Task: estimate the r²SCAN shifted to the HSE06 gap + SOC result for Na3BiSiO4(CO3) (P21/m, no. 11).
Answer: long-wavelength refractive index 1.78, electronic part of the relative permittivity (εel) 3.16, index of refraction n for 589 nm light 1.83, Δn (long-wavelength limit) 0.037, birefringence at a wavelength of 589 nm 0.037 and Abbe no. 22

Task: estimate the r2SCAN result for LaAuAl4Ge2 (R-3m).
Answer: ħω_p 3.53 eV, square root of the mean-square Fermi velocity 6.97 ×10⁵ m/s, interconnect figure of merit ρλ 28.3 ×10⁻¹⁶ Ω m², smallest principal plasma frequency 1.91 eV, largest intraband plasma frequency 4.10 eV and ρλ product along the best axis 21.1 ×10⁻¹⁶ Ω m²

Q: What does r²SCAN+U+rVV10 give for Rb2KMnCl6 (P21/c)?
A: The per-atom electron population of the occupied Cl(3p) states is 5.6 and the VBM-referenced center of mass of the occupied Cl 3p partial DOS is -1.83 eV.

Q: What does r2SCAN give for RhInSn (I4/mmm)?
A: The bulk modulus is 99 GPa.

Q: What does r²SCAN+rVV10 give for Hg3In2S6 (R3)?
A: The valence-band hole effective mass within the ab plane is 1.1 m_0 and the m*h,∥c is 2.6 m_0.

Q: What does r²SCAN + SOC give for LuAlCO (P63mc)?
A: The spin splitting of the valence band is 0.00 meV, the linear-in-k valence-band spin-splitting parameter is 0.09 eV Å, the conduction band spin-splitting energy is 0.00 meV and the SOC-induced spin-splitting parameter α (conduction band) is 0.10 eV Å.

Task: estimate the r²SCAN+rVV10 result for Na2ScCl5 (Cmcm, no. 63).
Answer: electric field gradient Vzz at Na -0.51 ×10²¹ V/m², (Vxx − Vyy)/Vzz at the Na site 0.80, magnitude of the Na quadrupole coupling constant 1.28 MHz, highest Na NQR frequency 0.706 MHz, electric field gradient Vzz at Sc 4.57 ×10²¹ V/m² and (Vxx − Vyy)/Vzz at the Sc site 0.09

Q: What does r2SCAN give for C15H14BrN3O4 (P21)?
A: The r²SCAN bandgap excluding SOC is 2.40 eV.